DFT results

ZnSiN₂ (space group I-42d, tetragonal); PBEsol; static dielectric constant: 10
TlSb₂O₄Br (space group P4/mmm, tetragonal); PBEsol; static dielectric constant: 32